Calculated properties

Crystal & Space group & System & Method & Remark & Result \\
\hline
interstitial N$_2$ molecule in InGaZnO$_4$ (amorphous, low density, 5.24 g/cm³) & - & at a site beside a void where it rests at charge 0 as an N2 molecule, with N bonded to no metal, and N bonded to no metal, Fermi level at the conduction band minimum, against N2 gas & hybrid DFT (HSE06) & a learned potential made the glass; not checked against measurements; without dispersion; one site in one model & formation energy in charge state 0 0.03 eV \\
Ru(dmbd) adsorbed on Ru(10-11) & - & dmbd: 2,3-dimethylbutadiene & r2SCAN+rVV10//rev-vdW-DF2 & the same calculation in rev-vdW-DF2 missed its lab check & formation energy referenced to solid Ru and gas-phase CH$_4$ and H$_2$ 4.44 eV \\
adsorbed CHCHC on the Si-terminated (011) facet of PtSi (axes chosen so that b < a < c) & - & - & RPBE//rev-vdW-DF2 & the same calculation in rev-vdW-DF2 missed its lab check & formation energy ΔE$_f$ with respect to gaseous CH$_4$ and H$_2$ 5.69 eV \\
NH adsorbed on Cu(111) & - & - & rev-vdW-DF2 & this method missed its lab check & formation energy ΔE$_f$ with respect to gaseous NH$_3$ and H$_2$ 0.68 eV \\
cyclo[C(CH3)(O)CHCHCHCH] adsorbed on Rh(211) & - & - & r2SCAN+rVV10//rev-vdW-DF2 & the same calculation in rev-vdW-DF2 missed its lab check; the slab's lower magnetic state isn't used & formation energy referenced to gas-phase CH$_4$, H$_2$O and H$_2$ 5.41 eV \\
N on O's site in amorphous Ga-Zn oxide (Ga:Zn = 1:2) & - & at an O site originally bonded to Ga at 1.82 Å, Zn at 1.92 Å, Zn at 1.99 Å, Fermi level at the conduction band minimum, against ½N2 and ½O2 & DFT (r2SCAN) & a learned potential made the glass; not checked against measurements, and a related check on crystals missed; one site in one model; the holes would rather be in the valence band & formation energy in charge state +1 6.05 eV \\
SiBrCl surface species on an MoSi$_2$(112) slab (tetragonal, Si-terminated) & - & - & r2SCAN+rVV10//rev-vdW-DF2 & the same calculation in rev-vdW-DF2 missed its lab check & ΔE$_{form}$ (ref. HCl(g), SiH$_4$(g), HBr(g), H$_2$(g)) -2.46 eV \\
cyclo[C(CH2CH3)(SiI2)CHCHCHCH] adsorbed on Ni/Si-terminated NiSi(111) & - & - & RPBE//rev-vdW-DF2 & the same calculation in rev-vdW-DF2 missed its lab check & ΔE$_{form}$ (ref. CH$_4$(g), SiH$_4$(g), HI(g), H$_2$(g)) 6.41 eV \\
N_O defect in amorphous In$_2$O$_3$ & - & at an O site originally bonded to In at 2.12 Å, In at 2.13 Å, In at 2.26 Å, In at 2.36 Å, Fermi level at the conduction band minimum, against ½N2 and ½O2 & HISS & a learned potential made the glass; not checked against measurements, and a related check on crystals missed; one site in one model & formation energy in charge state +1 6.03 eV; formation energy in charge state -1 4.03 eV \\
an N vacancy near the interface of Si2N2O on Si(001) & - & 4.6 Å into the amorphous Si2N2O from interface 2, at a site bonded to 3 Si, Fermi level at the VBM of Si, against N2 molecules & HISS & one site in one model; not checked against measurements & defect formation energy in charge state +1 1.12 eV; defect formation energy in charge state 0 3.20 eV; defect formation energy in charge state -1 4.35 eV \\
Mo((CH3)3CNH)((CH3)3CN)(NH2) adsorbed on Mo/N-terminated β-Mo2N(001) & - & - & rev-vdW-DF2 & this method missed its lab check; the program warned about an electronic state & formation energy ΔE$_f$ with respect to solid molybdenum and gaseous CH$_4$, NH$_3$ and H$_2$ 2.18 eV \\
MoO2(CH3C(O)CHC(CH2)O)(acac) adsorbed on Mo(111) & - & acac: acetylacetonate & optB88-vdW//rev-vdW-DF2 & the same calculation in rev-vdW-DF2 missed its lab check & formation energy ΔE$_f$ with respect to solid molybdenum and gaseous CH$_4$, H$_2$O and H$_2$ 2.23 eV \\
Si$_3$N$_4$/Si(001) interface with a nearby nitrogen vacancy & - & 3.2 Å into the amorphous Si3N4 from interface 1, at a site bonded to 3 Si, Fermi level at the VBM of Si, against N2 molecules & DFT (r2SCAN) & one site in one model; not checked against measurements & defect formation energy in charge state +1 2.80 eV; defect formation energy in charge state 0 3.15 eV \\
interstitial O in amorphous In-Zn oxide (In:Zn = 5:1) & - & mean over sites, Fermi level at the conduction band minimum, against ½O2 & DD-PBE0 & a learned potential made the glass; not checked against measurements, and a related check on crystals missed & formation energy in charge state 0 0.67 eV; formation energy in charge state -2 -0.74 eV \\
Zr(cyclo[CCHCHCHCH])(N(CH3)2)3 adsorbed on Si-terminated ZrSi2(021) (axes c < a < b) & - & - & rev-vdW-DF2 & this method missed its lab check; some starts fell apart, so it may be short-lived & formation energy ΔE$_f$ with respect to solid zirconium and gaseous CH$_4$, NH$_3$ and H$_2$ 7.19 eV \\
O interstitial in amorphous In-Ga-Zn-O (In:Ga:Zn = 1:3:2) & - & at a site where it rests at charge 0 as a peroxide ion, with O bonded to Zn at 1.98 Å, Zn at 2.07 Å, and O bonded to Ga at 1.85 Å, Ga at 2.13 Å, Fermi level at the conduction band minimum, against ½O2 & DD-PBE0 & a learned potential made the glass; not checked against measurements, and a related check on crystals missed; one site in one model & formation energy in charge state 0 0.96 eV \\
CCH$_2$OH_ads on iridium (111) & - & - & r2SCAN+rVV10//rev-vdW-DF2 & the same calculation in rev-vdW-DF2 missed its lab check & formation energy referenced to gas-phase CH$_4$, H$_2$O and H$_2$ 1.72 eV \\
CH3CH2CH2CH2 adsorbed on Pt(111) & - & - & optB88-vdW//rev-vdW-DF2 & the same calculation in rev-vdW-DF2 missed its lab check & formation energy ΔE$_f$ with respect to gaseous CH$_4$ and H$_2$ 1.68 eV \\
Ni(CH$_2$CHCH) on Al/Ni-terminated NiAl(110) with 12.8 preadsorbed Al atoms/nm² & - & 0.94 nm² cell & rev-vdW-DF2 & this method missed its lab check on clean surfaces & formation energy referenced to solid Ni and gas-phase CH$_4$ and H$_2$ 2.40 eV; ΔE$_{ads}$ relative to the clean surface (positive = weaker adsorption) -1.46 eV \\
CHCHC on the Al-terminated (001) surface of θ-phase CuAl$_2$ & - & - & r2SCAN+rVV10//rev-vdW-DF2 & the same calculation in rev-vdW-DF2 missed its lab check & formation energy ΔE$_f$ with respect to gaseous CH$_4$ and H$_2$ 4.22 eV \\
F_O in amorphous In-Zn oxide (In:Zn = 1:1) & - & at an O site originally bonded to Zn at 1.95 Å, In at 2.07 Å, Zn at 2.08 Å, In at 2.14 Å, Fermi level at the conduction band minimum, against ½F2 and ½O2 & DFT (r2SCAN) & a learned potential made the glass; not checked against measurements; one site in one model; in a larger cell the conduction band may take its electrons; the ion has left its site, so it's more like an interstitial near a neutral vacancy & formation energy in charge state -1 1.77 eV \\
oxygen vacancy in amorphous indium–gallium oxide (In:Ga atomic ratio 1:5) & - & mean over 3 sites with 4 Ga around the O site, Fermi level at the conduction band minimum, against ½O2 & hybrid DFT (HSE06) & a learned potential made the glass; not checked against measurements & formation energy in charge state +2 3.66 eV; formation energy in charge state 0 4.06 eV \\
interstitial F in amorphous In-Ga-Zn oxide (In:Ga:Zn = 2:2:1) & - & at a site where it rests at charge -1 as a fluoride ion, with F bonded to In at 2.20 Å, In at 2.28 Å, Zn at 2.29 Å, Fermi level at the conduction band minimum, against ½F2 & DD-PBE0 & a learned potential made the glass; not checked against measurements; one site in one model & formation energy in charge state -1 -3.36 eV \\
vacant O site near the interface of the HfO$_2$/SiO$_2$ stack on the (001) face of Si & - & 0.1 Å into the amorphous HfO2 from interface 2, the first interface of SiO2 with HfO2, at a site bonded to 2 Hf + 1 Si, Fermi level at the VBM of Si, against O2 molecules & HISS & one site in one model; the defect moves or rebonds away from this site; includes a wider rearrangement of the stack; not converged with the cell's size; a lower structure may be missing; not checked against measurements & defect formation energy in charge state +2 3.55 eV \\
CH3O adsorbed on Si-terminated TaSi2(10-12) & - & - & optB88-vdW//rev-vdW-DF2 & the same calculation in rev-vdW-DF2 missed its lab check & formation energy referenced to gas-phase CH$_4$, H$_2$O and H$_2$ -0.29 eV \\
W & Im-3m & interstitial W, W-W dumbbell on W's site, oriented about ⟨1-22⟩ & DFT-PBEsol & not checked against measurements & defect formation energy 10.31 eV \\
SiHCl2 adsorbed on Si-terminated C54-TiSi2(111) & - & - & rev-vdW-DF2 & this method missed its lab check & formation energy referenced to gas-phase HCl, SiH$_4$ and H$_2$ -2.30 eV \\
CH3C(CH2)C(CH3)CH3 adsorbed on Ru/Si-terminated CsCl-type RuSi(110) & - & - & optB88-vdW//rev-vdW-DF2 & the same calculation in rev-vdW-DF2 missed its lab check & formation energy ΔE$_f$ with respect to gaseous CH$_4$ and H$_2$ 4.10 eV \\
C/TiSi(210) (adatom, Si-terminated surface, b < c < a) & - & - & r2SCAN+rVV10//rev-vdW-DF2 & the same calculation in rev-vdW-DF2 missed its lab check; the surface itself rearranges & formation energy ΔE$_f$ with respect to gaseous CH$_4$ and H$_2$ 2.46 eV \\
NTi & Fm$\bar{3}$m & neutral titanium monovacancy & optB86b-vdW on r2SCAN geometries & not checked against measurements & defect formation energy with the Ti chemical potential set to bulk Ti 3.46 eV \\
interstitial hydrogen near the interface between amorphous HfO$_2$ and monolayer WS$_2$ & - & 0.4 Å into the monolayer WS2 from interface 2, bonded to 1 O at charge +1, bonded to 1 Hf at charge -1, Fermi level at the VBM of monolayer WS2, against H2 molecules & HSE06+D3(BJ) & one site in one model; not checked against measurements & defect formation energy in charge state +1 -2.42 eV; defect formation energy in charge state 0 1.85 eV; defect formation energy in charge state -1 2.77 eV \\
SiClOC(CH3)(CHC(CH3)(O)) adsorbed on Si-terminated IrSi(011) (axes b < a < c) & - & - & optB88-vdW//rev-vdW-DF2 & the same calculation in rev-vdW-DF2 missed its lab check & formation energy referenced to gas-phase CH$_4$, H$_2$O, SiH$_4$, HCl and H$_2$ 0.69 eV \\